With r2SCAN+rVV10, we obtain for La7OsCl12 [R-3] a net magnetization of 0.00 μB per atom.

With r2SCAN+U+rVV10, we obtain for monoclinic FeWCl5 [C2/c, #15] a net magnetization of 0.00 μB per atom.

Calculations on cubic VCrFeAl [F-43m, #216] with r2SCAN yield a net magnetization of 0.50 μB per atom.

Calculations on trigonal EuMgZnAs2 [P3m1, #156] with r2SCAN yield a net magnetization of 1.40 μB per atom.

Calculations on monoclinic AgNi(SO4)2 [C2/m, #12] with r2SCAN+U yield a net magnetization of 0.00 μB per atom.

Calculations on CeFe2Ge2 [I4/mmm] with r2SCAN yield a net magnetization of 1.24 μB per atom.

Calculations on monoclinic Li3MnPdO6 [C2, #5] with r2SCAN yield a net magnetization of 0.18 μB per atom.

Calculations on La3Ir [Cmcm] with r2SCAN yield a net magnetization of 0.06 μB per atom.

With r2SCAN+U, we obtain for monoclinic Co2P5O16 [P2/c, #13] a net magnetization of 0.04 μB per atom.

With r2SCAN+U+rVV10, we obtain for CsMn2PuCl8 [R-3] a net magnetization of 0.00 μB per atom.

Calculations on orthorhombic Gd5Sn4 [Pnma, #62] with r2SCAN yield a net magnetization of 4.22 μB per atom.

With r2SCAN, we obtain for orthorhombic YCoZn [Amm2, #38] a net magnetization of 0.03 μB per atom.

With r2SCAN, we obtain for hexagonal BaGdZn3GaO7 [P63mc, #186] a net magnetization of 0.54 μB per atom.

With r2SCAN, we obtain for Sc4In5Ga2 [P2/m] a net magnetization of 0.00 μB per atom.

With r2SCAN+U, we obtain for Co2(SeO3)F2 [Pnma] a net magnetization of 0.00 μB per atom.

With r2SCAN+U+rVV10, we obtain for FrTiCl3 [C2/m] a net magnetization of 0.00 μB per atom.

Calculations on monoclinic Li2Ni5O10 [C2/m, #12] with r2SCAN+U yield a net magnetization of 0.12 μB per atom.

Calculations on CrMnRu4Ga2 [P4/mmm] with r2SCAN yield a net magnetization of 0.00 μB per atom.

Calculations on monoclinic KPb2PuBr8 [P2/m, #10] with r2SCAN+U yield a net magnetization of 0.42 μB per atom.

Calculations on C5H8CuO5 [P21/c] with r2SCAN+rVV10 yield a net magnetization of 0.05 μB per atom.

Calculations on tetragonal MnAu6 [P4/mmm, #123] with r2SCAN yield a net magnetization of 0.00 μB per atom.

With r2SCAN, we obtain for monoclinic Ag4ZnPd3O8 [C2/m, #12] a net magnetization of 0.05 μB per atom.

With r2SCAN, we obtain for orthorhombic Sc2HfCo2 [Cmmm, #65] a net magnetization of 0.00 μB per atom.

Calculations on orthorhombic Ra2YCu2CoO7 [Pmmm, #47] with r2SCAN+U yield a net magnetization of 0.00 μB per atom.